Calculated properties

Task: estimate the LDA on r2SCAN+rVV10 geometries result for a slab of Pca2_1 Hf$_{0.5}$Zr$_{0.5}$O$_{2}$(111) in contact on both sides with the (111) surface of short-circuited rhodium electrodes (6 cation planes thick, ordered alloy, fcc Rh strained to fit the film, abrupt single-domain model, polarization counted from cubic fluorite, with 1/2 O added for each outermost cation at its top interface) (remark: not checked against measurements).
Answer: average electron barrier of the two contacts, poled up minus poled down 0.08 eV and E$_{up}$ − E$_{down}$ per unit area -0.46 J/m²

Task: estimate the G0W0@ωB97X-D3(BJ)//ωB97X-D3(BJ) result for gaseous Co(O2CH)2 (name: bis(formato)cobalt) (remark: not checked against measurements).
Answer: binding energy of occupied level 13, counted from the highest, with levels of like energy grouped 14.0 eV, binding energy of occupied level 14, counted from the highest, with levels of like energy grouped 14.2 eV, binding energy of occupied level 15, counted from the highest, with levels of like energy grouped 14.8 eV, binding energy of occupied level 16, counted from the highest, with levels of like energy grouped 15.8 eV, binding energy of occupied level 17, counted from the highest, with levels of like energy grouped 16.1 eV and binding energy of occupied level 18, counted from the highest, with levels of like energy grouped 16.6 eV

Q: What does ωB97M-V/C-PCM//B3LYP-D4 give for the aqueous InF$_{2}$(H$_{2}$O)-NHIn(OH)$_{2}$(H$_{2}$O) + F⁻ reaction (In–N cleavage, InN cluster model) (3 further explicit waters, etchant at 1 mol/L, a path on which the metal first binds the new group) (remark: this method missed its lab check; includes the metal's uptake of water; the metal may hold too few waters; forms with a further bridge, which can be much lower, were left out)?
A: The relative Gibbs energy of the pre-reactive complex (25 °C, separated reactants as zero) is -80.8 kJ/mol, the G(TS1) − G(separated reactants) for In–F formation at 25 °C is -41.9 kJ/mol, the ΔG(INT) relative to isolated reactants (bond unbroken, new metal-bound group other than H₂O, T = 25 °C) is -92.1 kJ/mol, the Gibbs free energy of TS2 (In–N bond cleavage) relative to the separated reactants at 25 °C is -13.3 kJ/mol and the ΔG(separated reactants → product complex) at 25 °C is -93.1 kJ/mol.

Task: estimate the r²SCAN result for BAs (F-43m) at a substitutional O doping level of 5.7×10²⁰ cm⁻³ (As-site dopant fraction x = 1.56%) (periodic array of neutral dopants, at the undoped r2SCAN lattice, site symmetry mm2, no spin-orbit coupling) (remark: not checked against measurements; another form is close in energy, and other methods may prefer it; the conduction band edge is ill-defined).
Answer: doping-induced energy shift of the lowest sublevel of the split minority-spin conduction band minimum -0.242 eV, weight of the conduction band minimum (CBM) state in its lowest split level, minority spin 28 %, dopant-induced shift ΔE of the second-lowest sublevel of the minority-spin conduction-band edge 0.044 eV, spectral weight of the 2nd-lowest sublevel of the split CB edge for minority spin 27 %, doping-induced energy shift of the 3rd-lowest sublevel of the split conduction band edge, minority spin 0.216 eV and spectral weight of the third-lowest component of the split conduction band edge, spin minority 41 %

Task: estimate the RPBE on r2SCAN geometries result for vacancy-mediated migration of magnesium in Nb$_{2}$N (diniobium nitride) [P$\bar{3}$1m, No. 162] (on Nb's site, paired with a vacancy of Nb) (remark: not checked against measurements).
Answer: impurity–vacancy binding energy (positive if attractive) 0.07 eV

Q: What does LAK on r2SCAN geometries give for an In atom (bonded to 5 O; 3.74 Å from the defect) at interstitial H (charge +1; as a hydroxyl; nearest metals In at 2.5 Å, Ga at 2.6 Å, Zn at 2.6 Å, In at 2.6 Å and In at 2.7 Å) in amorphous In-Ga-Zn oxide (In:Ga:Zn = 3:1:1) (remark: such values missed their lab check, which had only other elements; a learned potential made the glass)?
A: The QCC C_Q for In-115 is 328 MHz.

Task: estimate the rev-vdW-DF2 result for an ordered monolayer of the thiol C12H26S (R-SH → RS* + H*, R = dodecyl, H* on a surface anion) on bare tetragonal SrTiO3(001), TiO2-ended (4.95 molecules per nm², 3 per cell) (remark: not checked against measurements; protons moved, so the layer isn't quite the equation's product).
Answer: SAM formation energy per molecule vs the unfunctionalized surface and gas-phase precursor (negative if exothermic) -1.95 eV and reaction energy per unit area relative to the uncoated surface and gas-phase molecules (negative = favorable) -9.7 eV/nm²

Task: estimate the r2SCAN+rVV10 result for the band of the bend of OH bonded to Si (mixed with the Si-O stretch of OH bonded to Si; one mode per cell) at the reacting site before the step O-Hf(OMe)3* + H2S → O-Hf(OMe)2(SH)* + MeOH (earlier: Hf(OMe)4 monomer binds at O-H and loses OMe as MeOH) on SiO$_{2}$(101) (α-cristobalite, 4.9 single silanols/nm²) (1.6 nm² cell).
Answer: proportion of the band due to the named motion 49 %

Task: estimate the CCSD(T)//ωB97X-D3(BJ) result for the gas-phase ion-pair formation e⁻ + RuCpEt → RuEt⁺ (rearranged) + Cp⁻ + e⁻ (remark: not checked against measurements; some of this molecule's thresholds have a large triples correction).
Answer: thermochemical reaction threshold ΔE(0 K) 9.49 eV

Q: What does ωB97M-V//r2SCAN+rVV10 give for the reaction Mn(CH3COO)* + Cl* → Mn vacancy + MnCl(CH3COO)(g) at a top Mn atom (originally bonded to 5 Cl) on MnCl$_{2}$(10$\bar{1}$4) (1.58 nm² cell) (remark: not checked against measurements)?
A: The energy change on desorption of the etch product is 3.17 eV.

Task: estimate the HSE result for the titanium–phosphorus complex (Ti$_\text{Hf}$–P$_\text{Si}$) in hafnon (hafnium silicate) (charge -2, spin 1/2, about C1 symmetry, nucleus: P with 3 O at 1.56 to 1.59 Å and 1 Si at 2.30 Å, part of the defect, 2.95 Å from the atom with the most spin) (remark: the isotropic part lacks core polarization).
Answer: ³¹P A-tensor principal component of least magnitude 0.06 MHz, median-magnitude eigenvalue of A(³¹P) -0.46 MHz and largest-magnitude eigenvalue of A(³¹P) 3.00 MHz

Q: What does r2SCAN + a Boltzmann size-effect model give for CoPtO$_{2}$ (platinum cobaltate) [R$\bar{3}$m, No. 166] ((10-11) top surface, current along [-12-10], single crystal with fully diffuse surfaces) (remark: not checked against measurements; its bulk resistivity comes from a calculation that missed its lab check)?
A: The 295 K resistivity of a 5 nm-thick film is 8.83 μΩ·cm, the 295 K resistivity of a 10 nm-thick film is 6.04 μΩ·cm and the 295 K resistivity of a 20 nm-thick film is 4.47 μΩ·cm.

Q: What does HSE give for the polar Pca2₁ phase of HfO$_{2}$ with 6.25 cat.% Ca and 12.5 cat.% Nb (stress-free, one quasi-random Hf26Nb4Ca2O64 cell, single domain, axis 1 the long one and 3 along the polarization as counted from fluorite) (remark: not checked against measurements; linear only in small strains)?
A: The elastic constant C$_{44}$ is 87 GPa, the elastic constant C$_{55}$ is 74 GPa and the elastic constant C$_{66}$ is 116 GPa.

Q: What does HSE give for interstitial Si near the interface of Si4O5N2 on Si(001) (4.4 Å into the amorphous Si4O5N2 from interface 1, bonded to 1 N + 1 O at charge +2, bonded to 1 H + 1 N + 1 O + 1 Si at charge 0) (remark: one site in one model; one charge is only metastable; the defect moves or rebonds away from this site; this method missed its lab check)?
A: The E(+1/0) − E$_{V}$, with E$_{V}$ of amorphous Si$_{4}$O$_{5}$N$_{2}$ is 0.63 eV and the CTL (+1/0) depth below the a-Si$_{4}$O$_{5}$N$_{2}$ CBM is 5.38 eV.

Q: What does DD-PBE0 on HSE06 geometries give for the chromium–indium complex (Cr$_\text{i}$–In$_\text{Si}$) in c-silicon (charge +1, spin 2, about Cs symmetry, nucleus: Cr with 9 Si at 2.52 to 2.85 Å and 1 In at 2.61 Å, part of the defect and with the most spin) (remark: transition-metal guests' couplings missed their lab check; the orbital term is left out, and may be large)?
A: The A$_{iso}$(⁵³Cr) is 15.4 MHz and the b(⁵³Cr) (hyperfine convention A∥ = a$_{iso}$ + 2b) is -2.50 MHz.

Q: What does a collision-limit estimate on PBE0-D3(BJ) give for the gas-phase reaction B(SiH3)3 → B(SiH3)2 + SiH3 (remark: not checked against measurements)?
A: The upper bound on log10(k∞/s⁻¹) at 200 °C is -17.9, the upper bound on log10(k∞/s⁻¹) at 300 °C is -11.6 and the upper bound on log10(k∞/s⁻¹) at 400 °C is -7.1.

Task: estimate the ωB97M-V/C-PCM//B3LYP-D4 result for hydrolysis of Si(OSiH$_{3}$)(OH)$_{2}$–OH (a cluster mimicking SiO$_{2}$) at the Si–O bond promoted by H$_{3}$PO$_{4}$(aq) (3 further explicit waters, etchant at 1 mol/L, associative path) (remark: this method missed its lab check).
Answer: effective activation Gibbs energy at 25 °C (maximum rise above the lowest preceding minimum, reactants included) 88.8 kJ/mol and lg(k/s⁻¹) per bond from Eyring theory at 25 °C and c(etchant) = 1 mol/L -2.8

Task: estimate the PBEsol ΔSCF on r2SCAN geometries result for the indium–carbon complex (In$_\text{Ge}$–C$_\text{Ge}$) in diamond-cubic germanium (at the measured lattice, charge -1, atom: C with 3 Ge at 2.05 to 2.06 Å and 1 In at 2.27 Å, part of the defect) (remark: such values missed their lab check; one k-point can split like atoms by about 0.3 eV; less sure, as charge may have moved towards the hole).
Answer: C 1s binding energy minus that of carbon substituting for germanium in charge state 0 -0.65 eV

Task: estimate the r2SCAN+rVV10 result for (0001)-oriented wurtzite ZnO between short-circuited (110)-oriented RuAl electrodes (8 cation planes thick, CsCl-type RuAl strained to fit the film, abrupt single-domain model, planes counted from the interface that the polarization points away from) (remark: not checked against measurements; the electrode is strained by up to 6.2%; an electrode reconstructed).
Answer: out-of-plane polar offset Δz(cation–anion) at cation plane 1 0.67 Å, out-of-plane polar offset Δz(cation–anion) at cation plane 2 0.66 Å, out-of-plane polar offset Δz(cation–anion) at cation plane 3 0.65 Å, out-of-plane polar offset Δz(cation–anion) at cation plane 4 0.65 Å, out-of-plane polar offset Δz(cation–anion) at cation plane 5 0.65 Å and out-of-plane polar offset Δz(cation–anion) at cation plane 6 0.65 Å

Task: estimate the ωB97M-V/SMD//B3LYP-D4 with 12 explicit outer waters result for the reaction [CeF4(H2O)3]⁻(aq) ⇌ [CeF4(OH)(H2O)]²⁻(aq) + H2O + H⁺(aq) (remark: this method missed its lab check; the method's mean absolute error on like measurements is 1.6 log units).
Answer: acid dissociation constant (pKa) at 25 °C 12.6 and ΔG°_rxn(25 °C) 72.0 kJ/mol

Q: What does r2SCAN+rVV10//rev-vdW-DF2 give for SiH2Cl2 adsorbed on Si-terminated tetragonal WSi2(112) precovered with 14.5 Si per nm² (1.24 nm² cell) (remark: the same calculation in rev-vdW-DF2 missed its lab check on clean surfaces; the surface itself rearranges; the layer rearranges into a lower form than its reference; an adsorbed state may be short-lived; the search may have missed a lower arrangement of the layer)?
A: The adsorption energy, with more negative values meaning stronger binding is -0.61 eV and the coverage-induced change in adsorption energy from the clean surface (positive if weaker) is -0.22 eV.

Q: What does rev-vdW-DF2 give for the reaction Si2Cl6* → 2 SiCl3* on Mo/Si-terminated tetragonal MoSi2(110) (remark: this method missed its lab check; the barrier may be too low, as DFT didn't follow the whole path; it probably has a faster way to split)?
A: The E$_{a}$ from the adsorbed reactant is 0.25 eV and the apparent activation energy relative to the gas-phase reactant is -1.86 eV.

Q: What does r2SCAN+rVV10 on rescaled rev-vdW-DF2 geometries give for a single In-for-Ti substitution in the top atomic plane of the Si/Ti-terminated C54-TiSi$_{2}$(131) slab (axes a < b < c) (remark: the same calculation in rev-vdW-DF2 missed its lab check on pure metals)?
A: The formation energy of substitutional In at the Ti site relative to InH$_{3}$(g) − 3/2 H$_{2}$(g) and Ti(s) is -0.83 eV and the segregation energy E$_{seg}$ with respect to the same type of site at a depth of 4.6 Å (negative if this site is favoured) is -2.69 eV.

Task: estimate the rev-vdW-DF2 result for an ordered monolayer of the thiol C6H6S (R-SH → RS* + ½ H2, R = phenyl) on pristine Ta-terminated θ-TaN (0001) surface (4.48 molecules per nm², 2 per cell) (remark: this kind of calculation missed its lab check; a ring has leant over, and binds through its carbons).
Answer: monolayer height, measured from the uncoated surface's highest atom to the molecules' highest atom with H omitted 4.3 Å

Task: estimate the ωB97M-V//r2SCAN+rVV10 result for the reaction Ga(PMe3)* + 3 F* → GaF3(PMe3)(g) at the added Ga atom (originally bonded to 6 F) on GaF3(01-12) with one added GaF3 unit (2.01 nm² cell) (remark: not checked against measurements; a state may be metastable).
Answer: energy change on desorption of the etch product 3.07 eV

Task: estimate the RPBE result for W on the Al site at the coincidence interface between RuAl(110) and O-terminated α-quartz SiO$_{2}$(0001) (one solute atom per 1.26 nm², matched at 10:6 surface cells, rotated by 0°, SiO2 strained by 1.1% and -1%) (remark: the same calculation in r2SCAN missed its lab check; an idealized interface, with no sites tried inside the SiO2; the partner has distorted; the host has moments that may be an artifact; the interface was relaxed in a higher electronic state; the conductor would break within itself first; the fracture surfaces are metastable; the bare oxygen-rich face may have a lower form).
Answer: change in ideal work of separation per segregant atom, Rice-Wang thermodynamic model, segregant on the RuAl fracture surface (negative if embrittling) -0.01 eV

Task: estimate the RPBE on r2SCAN geometries result for Ga at an Ti site in a-Ti$_{47}$N$_{33}$O$_{20}$ (mean over sites) (remark: not checked against measurements; a learned potential made the glass; some hops don't start from their lowest state; only 2 sites gave a value; sites were chosen for an easy hop of the host's atom).
Answer: attractive interaction energy with a neighbouring Ti vacancy (negative if repulsive) 0.03 eV, barrier to jump into a neighbouring Ti vacancy 0.31 eV and activation energy offset from titanium self-diffusion by vacancy hopping (migration energy difference minus vacancy binding energy) -0.67 eV

Task: estimate the ωB97M-V//r2SCAN+rVV10 result for Hf(NEtMe)4 adsorbed on Si0.5Ge0.5(100), with OH on each dimer's Si and H on its Ge, on alternate sides of the row (coverage 0.41 per nm², reacted: HfC12H33N4 (with H from the surface, on O)) (remark: not checked against measurements; one random arrangement of the alloy; other products may be lower).
Answer: reactive adsorption energy from the gas (negative if exothermic) -2.47 eV

Task: estimate the r2SCAN+rVV10 result for the band of the umbrella of NH3 bonded to Al (3 modes per cell) on AlN(0001), with NH2 on three in four of the top Al atoms and NH3 on the rest (1.0 nm² cell) (remark: not checked against measurements; the slab has an unscreened polarization field).
Answer: I$_{IR}$ per cell (E ⊥ surface) 100 km/mol

Task: estimate the HSE result for substitutional barium on the titanium site in tetragonal lead titanate [P4mm, No. 99] (remark: the host's gap is unsure).
Answer: (0/2-) CTL above the VBM 0.60 eV and (0/2-) CTL below the CBM 2.51 eV

Task: estimate the optB88-vdW//rev-vdW-DF2 result for the reaction CH3NC(CH3)NCH* → CH3NC(CH3)NC* + H* on Co(0001) (remark: not checked against measurements).
Answer: energy of reaction with all species adsorbed separately -0.19 eV

Task: estimate the HSE06 on r2SCAN geometries result for an O atom (bonded to 2 Ga and 1 Zn; 2.69 Å from the defect) at interstitial H (charge -1; as H on metal; nearest metals Zn at 1.7 Å, Ga at 1.8 Å, Zn at 3.1 Å, Zn at 3.2 Å and Ga at 3.2 Å) in amorphous gallium zinc oxide with an atomic Ga:Zn ratio of 1:1 (remark: such values missed their lab check; a learned potential made the glass; usually not the lowest form at this charge).
Answer: ¹⁷O NMR quadrupolar coupling parameter C_Q 4.60 MHz